Simulation summary

Task: estimate the r²SCAN+rVV10 result for the reaction OH(surface) + HBr(g) → Br(surface) + H2O(g) on hydroxyl-terminated monoclinic-phase HfO2(001) carrying 7.6 bridging OH groups per nm², after 3.8 OH groups per nm² were each replaced by one Br (in-plane supercell area: 1.05 nm2) (remark: not checked against measurements).
Answer: average ΔE of reaction over the coverage range from zero to the present coverage -0.01 eV and mean energy change of the reaction on going from 1.9 nm⁻² to this coverage -0.01 eV

Task: estimate the r²SCAN+rVV10 result for the reaction 1/2 H2(g) → H(surface) on Si(111)-H surface with 1.7 nm⁻² of additional adsorbed H on top of one H per top Si atom (in-plane supercell area: 1.15 nm2) (remark: this method missed its lab check on metals; a rebuilt layer, which a real surface needn't reach).
Answer: average ΔE of reaction over the coverage range from zero to the present coverage 0.29 eV